ThMn<sub>2</sub>Si<sub>2</sub> (I4/mmm, tetragonal)
functional: DFT (r2SCAN)
theoretical density: 7.49 g/cm3
energy relative to the most stable decomposition products: -105 meV atom⁻¹
cohesion energy: 4.98 eV per atom
DOS(E<sub>F</sub>): 0.36 per eV per atom

BaSr2GaO4F (I4/mcm)
functional: DFT (r2SCAN)
in-plane strain for the best match to the Si(001) substrate without symmetry breaking: 11.5 %
minimal coincident interface area (MCIA) with Si(001) at 2% tolerance: 163 Å²
misfit strain for the best simple symmetry-preserving match to Si(001): 11.5 %
epitaxial strain on Si(001) (best simple match): 11.5 %

Ba<sub>2</sub>Co<sub>2</sub>O<sub>5</sub> (P4/mmm, tetragonal)
functional: DFT (r2SCAN)
site magnetic moment (max.): 2.60 μ_B
saturation magnetisation μ_0M_s: 0.00 T
absolute value of the spin polarization at E<sub>F</sub>: 0.0 %

KCo<sub>2</sub>S<sub>2</sub> (I4/mmm, tetragonal)
functional: DFT (r2SCAN)
in-plane strain for the best match to the Ni(001) substrate without symmetry breaking: 5.3 %
minimal coincident interface area (MCIA) with Ni(001) at 2% tolerance: 54 Å²
misfit strain for the best simple symmetry-preserving match to Ni(001): 5.3 %
epitaxial strain on Ni(001) (best simple match): 5.3 %

Sr2FeZn3As4 (P3m1)
functional: DFT (r2SCAN)
theoretical density: 5.46 g/cm3
energy relative to the most stable decomposition products: 51 meV atom⁻¹
cohesion energy: 3.14 eV per atom
DOS(E<sub>F</sub>): 0.15 per eV per atom

BaCoS<sub>2</sub> (Pmmn, orthorhombic)
functional: DFT (r2SCAN)
net spin moment: 0.00 μ_B/atom

BaSrB2O5 (I4/mcm)
functional: hybrid DFT (HSE06)
calculated VBM–CBM gap: 5.60 eV

wurtzite LiF (P63mc), partner: Li(001)
functional: DFT (PBEsol)
interfacial work of adhesion W<sub>a</sub> to (001)-oriented lithium, computed with the PBEsol functional: 0.54 J/m^2